DFT results

When cubic Ta2MnRu (space group Fm-3m, cubic) is calculated with HSE12, the bulk modulus is 272 GPa. We ran PBEsol on tetragonal WVPd4 (space group P4/mmm, tetragonal) and found that its bulk modulus is 226 GPa. We ran PBEsol on Ra2SeF2 (space group I4/mmm) and found that its bulk modulus is 44 GPa. We ran PBEsol on monoclinic LuTaS4 (space group P2/c, monoclinic) and found that its bulk modulus is 83 GPa. We ran PBEsol on rhombohedral Gd2Ru3Pt (space group R-3m, rhombohedral) and found that its bulk modulus is 182 GPa. When monoclinic SnGeMnTe4 (space group Cm, monoclinic) is calculated with PBEsol, the bulk modulus is 38 GPa. We ran SevenNet-l3i5 (machine-learned potential) on monoclinic TiNi3Pt (space group Cm, monoclinic) and found that its bulk modulus is 189 GPa. We ran MACE-MPA-0 (machine-learned potential) on cubic MgGa2Se4 (space group Fd-3m, cubic) and found that its bulk modulus is 62 GPa. When CsLiPtF6 (space group P312) is calculated with PET-OMAD-S (machine-learned potential), the bulk modulus is 24 GPa. When hexagonal Na3Sr3P2Sb (space group P-62m, hexagonal) is calculated with PBEsol, the bulk modulus is 37 GPa. We ran r2SCAN on tetragonal Ir4NiPd3Si4 (space group I-42m, tetragonal) and found that its bulk modulus is 202 GPa. When trigonal SrBeSbH (space group P3m1, trigonal) is calculated with SOGGA11, the bulk modulus is 43 GPa.